First-principles data

amorphous InGaZnO4 (a-InGaZnO4), O atom (neighbours Ga at 1.85 Å (which has 4 O), Zn at 1.87 Å (3 O), Zn at 1.95 Å (4 O); 3.82 Å from the defect) at an O vacancy holding one H (charge +1; as H on metal; the missing O was bonded to 2 In and 1 Zn; nearest metals In at 2.0 Å, In at 2.2 Å, Zn at 2.6 Å, Ga at 3.4 Å and Ga at 3.6 Å) | DFT-r2SCAN (remark: not checked against measurements; a learned potential made the glass; includes a lasting rearrangement of the glass; without the cell's charged background, about 0.2 eV higher per unit of positive charge; with the core hole its sign may differ) | O 1s BE shift (initial state only) vs. mean O BE of the defect-free film: 0.53 eV | defect-induced initial-state shift in the O 1s binding energy of the same atom: 0.29 eV